Calculated properties

BaMg2O7Si2 in C2/c, +2% strain along the [100] axis, no transverse cell relaxation by DFT (r2SCAN) => mean nearest-neighbour (NN) spacing 1.774 Å, shortest Mg–neighbor distance in the first coordination shell 1.958 Å, maximum first-shell Mg–neighbour separation r_max 2.231 Å
Rb2Al2PbSn in P4mm, +2.25% shear strain between [110] and [001] by DFT (r2SCAN) => mean nearest-neighbour (NN) spacing 3.108 Å, shortest Al–neighbor distance in the first coordination shell 2.851 Å, maximum first-shell Al–neighbour separation r_max 2.916 Å
F6GaInNi in P312 by hybrid DFT (HSE06) (remark: doubtful: two programs disagree under PBEsol) => mean nearest-neighbour (NN) spacing 2.019 Å, c-axis length 6.113 Å
CoGe2 in P42/mnm, +3% biaxial strain in the (001) plane, other dimensions held by DFT (r2SCAN) => mean nearest-neighbour (NN) spacing 2.346 Å, shortest Ge–neighbor distance in the first coordination shell 2.346 Å, maximum first-shell Ge–neighbour separation r_max 2.351 Å
BaO8Se2Sr in P-3m1, with the lattice vectors of BaSrS2O8 by DFT (r2SCAN) => mean nearest-neighbour (NN) spacing 1.791 Å, mean distance between the selenium site and the 4 closest atoms 1.638 Å
Se3SnTe5Ti3 in P3m1, with the lattice vectors of Ti3VSe3Te5 by r2SCAN+rVV10 => mean nearest-neighbour (NN) spacing 2.711 Å, mean distance between the tin site and the 6 closest atoms 2.878 Å
CoPdPt2 in P4/mmm, spiral order, spins rotating in 90° steps by DFT-PBEsol => mean nearest-neighbour (NN) spacing 2.622 Å
C7H6ClN3O4S2 in P1, +1.5% biaxial (001) strain at constant perpendicular cell length by HSE06+D3 => mean nearest-neighbour (NN) spacing 1.246 Å, shortest O–neighbor distance in the first coordination shell 1.421 Å, maximum first-shell O–neighbour separation r_max 1.427 Å
AsCu3S2Se2 in Fmm2, +2.4% biaxial (100) strain at constant perpendicular cell length by DFT (r2SCAN) => mean nearest-neighbour (NN) spacing 2.341 Å, shortest Se–neighbor distance in the first coordination shell 2.435 Å, maximum first-shell Se–neighbour separation r_max 2.465 Å
Cd2S3Te2Zn3 in R3m, with the lattice vectors of Mg2Zn3S3Te2 by hybrid DFT (HSE06) => mean nearest-neighbour (NN) spacing 2.434 Å, average distance from the Cd site to the atoms in its nearest-neighbour shell 2.518 Å
CoNiZnZr in F222, +3% biaxial (110) strain at constant perpendicular cell length by DFT (r2SCAN) => mean nearest-neighbour (NN) spacing 2.670 Å, shortest Co–neighbor distance in the first coordination shell 2.670 Å, maximum first-shell Co–neighbour separation r_max 2.670 Å
Ta4Pt5Pd in P4/mmm, +4.5% uniaxial strain along [100], other dimensions held by DFT (r2SCAN) => mean nearest-neighbour (NN) spacing 2.800 Å, shortest Pd–neighbor distance in the first coordination shell 2.809 Å, maximum first-shell Pd–neighbour separation r_max 2.936 Å
NiS4V2 in C2/m, with the lattice vectors of NiAl2S4 by DFT-PBEsol => mean nearest-neighbour (NN) spacing 2.342 Å, mean distance between the vanadium site and the 6 closest atoms 2.426 Å
O6Si2SnZn in R3, with the lattice vectors of SnZnGe2O6 by r2SCAN+rVV10 => mean nearest-neighbour (NN) spacing 1.879 Å, mean distance between the silicon site and the 6 closest atoms 1.838 Å
Co4Ga3Ge in R-3m, with the lattice vectors of Co4Ga3Sn by DFT (r2SCAN) => mean nearest-neighbour (NN) spacing 2.503 Å, mean distance between the germanium site and the 8 closest atoms 2.507 Å
Sc3Co4Zn in R-3m, on the lattice of Sc3Rh4Zn by DFT-PBEsol => mean nearest-neighbour (NN) spacing 2.627 Å, average distance from the Co site to the atoms in its nearest-neighbour shell 2.833 Å
CoFeGa2Mo2V2 in P-4m2, with the lattice vectors of Mo2Mn2FeCoGa2 by DFT-PBEsol => mean nearest-neighbour (NN) spacing 2.496 Å, mean distance between the vanadium site and the 8 closest atoms 2.511 Å
AgAu3In2Sn3 in P3m1, shear strain of +6.75% between the [11-20] and [0001] directions by DFT (r2SCAN) => mean nearest-neighbour (NN) spacing 2.807 Å, shortest In–neighbor distance in the first coordination shell 2.766 Å, maximum first-shell In–neighbour separation r_max 2.925 Å
S3SeSnV in Pm, with the lattice vectors of TaSnS3Se by r2SCAN+rVV10 => mean nearest-neighbour (NN) spacing 2.457 Å, mean distance between the vanadium site and the 6 closest atoms 2.483 Å
CuMnSi4Y2 in Amm2, with the lattice vectors of La2MnCuSi4 by DFT-PBEsol => mean nearest-neighbour (NN) spacing 2.520 Å, average distance from the Y site to the atoms in its nearest-neighbour shell 3.200 Å
Ni4SnSb in P4mm, +3% shear strain between [001] and [110] by DFT (r2SCAN) => mean nearest-neighbour (NN) spacing 2.517 Å, shortest Ni–neighbor distance in the first coordination shell 2.490 Å, maximum first-shell Ni–neighbour separation r_max 2.659 Å
CdHgSe4Sn2 in P2/m, with the lattice vectors of MgSn2HgSe4 by DFT-PBEsol => mean nearest-neighbour (NN) spacing 2.854 Å, mean distance between the cadmium site and the 6 closest atoms 2.825 Å
B4Mo3Pt in Pmmm, +1.5% strain along the [100] axis, no transverse cell relaxation by DFT (r2SCAN) => mean nearest-neighbour (NN) spacing 2.078 Å, shortest Pt–neighbor distance in the first coordination shell 2.369 Å, maximum first-shell Pt–neighbour separation r_max 2.369 Å
cubic tantalum(IV) carbide, +1.6% strain along the [110] axis, no transverse cell relaxation by DFT (r2SCAN) => mean nearest-neighbour (NN) spacing 2.231 Å, shortest Ta–neighbor distance in the first coordination shell 2.231 Å, maximum first-shell Ta–neighbour separation r_max 2.249 Å